When a (001)-oriented surface of As1 Ir1 P1 Si1 [P2₁/c] is calculated with r2SCAN, the E_surf is 1.3 J/m^2.

When the (001) surface of Li2Pd2Zn [I4/mmm] is calculated with r2SCAN, the E_surf is 0.3 J/m^2.

When a (110)-oriented surface of digallium tritelluride [C222₁] is calculated with r2SCAN+rVV10, the E_surf is 0.4 J/m^2.

We ran r2SCAN on a (001)-oriented surface of O4 Sr1 Tm2 [Cmcm] and found that its E_surf is 1.2 J/m^2.

When the (11-1) surface of Co2ZnGa4Ge [Pm] (no spin) is calculated with r2SCAN+rVV10, the E_surf is 1.3 J/m^2.

We ran r2SCAN on a (100)-oriented surface of B2 K1 Na1 O10 Te2 [C2] (remark: may be polar) and found that its E_surf is 0.6 J/m^2.

We ran r2SCAN+rVV10 on a (201)-oriented surface of Rb1 Sc1 Te2 [I4/mcm] and found that its E_surf is 0.3 J/m^2.

When a (130)-oriented surface of Ni5 Sb5 Ti4 [I4̄] (non-spin-polarized) is calculated with r2SCAN, the E_surf is 1.7 J/m^2.

We ran r2SCAN on a (210)-oriented surface of Ni1 P1 Zn1 [F4̄3m] (non-spin-polarized) and found that its E_surf is 1.0 J/m^2.

When the (100) surface of Ca2Al2S5 [C2/c] is calculated with r2SCAN, the E_surf is 0.3 J/m^2.

When a (112)-oriented surface of B3 La1 N1 [I4/mmm] is calculated with r2SCAN, the E_surf is 1.3 J/m^2.

We ran r2SCAN on a (111)-oriented surface of Al9 Rh3 Sc2 [C2/c] and found that its E_surf is 1.9 J/m^2.

We ran r2SCAN on a (112̄0)-oriented surface of In1 Sb1 Se1 [P3m1] and found that its E_surf is 0.6 J/m^2.

When the (001) surface of La2TbAu2As4 [Cm] is calculated with r2SCAN, the E_surf is 0.3 J/m^2.

We ran r2SCAN on a (331)-oriented surface of Hf3 N1 Os2 Ta1 [Fd3̄m] and found that its E_surf is 2.8 J/m^2.

When the (01-18) surface of Li2Ni2Ga3 [R3m] (no spin) is calculated with r2SCAN, the E_surf is 0.8 J/m^2.

We ran r2SCAN on a (210)-oriented surface of copper(I) aluminate [Pna2₁] and found that its E_surf is 1.2 J/m^2.

We ran r2SCAN on a (221)-oriented surface of Al1 Ga2 Zr1 [P4/mmm] and found that its E_surf is 1.1 J/m^2.

When the (0001) surface of LaMgSiPS6 [R3] is calculated with r2SCAN, the E_surf is 0.0 J/m^2.

We ran r2SCAN on the (210) surface of Zr5Cu16Zn3 [P-43m] and found that its E_surf is 1.8 J/m^2.

We ran r2SCAN on the (01-18) surface of Ga13Al14Ge2As27 [R3] and found that its E_surf is 0.9 J/m^2.

We ran r2SCAN+rVV10 on a (210)-oriented surface of pyrite-type CdS₂ and found that its E_surf is 0.6 J/m^2.

When a (130)-oriented surface of Hf1 N3 V2 [Immm] is calculated with r2SCAN, the E_surf is 1.6 J/m^2.

We ran r2SCAN on a (010)-oriented surface of Al23 S24 Te12 V1 [P1] and found that its E_surf is 0.5 J/m^2.

We ran r2SCAN on a (110)-oriented surface of B11 Ba4 F1 O20 [Cmc2₁] and found that its E_surf is 0.8 J/m^2.

We ran r2SCAN on a (100)-oriented surface of Al1 F1 O4 S1 [P1̄] and found that its E_surf is 0.6 J/m^2.

When the (1-11) surface of Ag7Hg4AlSn3TcTe8Se8 [P1] is calculated with r2SCAN+rVV10 (remark: perhaps lowered by a distortion), the E_surf is 0.4 J/m^2.

We ran r2SCAN on a (112̄)-oriented surface of Al1 Cd1 Na1 P2 [P2/m] and found that its E_surf is 0.5 J/m^2.

We ran r2SCAN on the (111) surface of Ti2FeCo [Fm-3m] and found that its E_surf is 2.6 J/m^2.

When a (001)-oriented surface of dirhenium heptoxide [P2₁/c] is calculated with r2SCAN, the E_surf is 0.0 J/m^2.

We ran r2SCAN on the (10-17) surface of CaUSb2 [R-3m] and found that its E_surf is 0.7 J/m^2.

When a (201)-oriented surface of S5 Te4 [C2] is calculated with r2SCAN+rVV10, the E_surf is 0.2 J/m^2.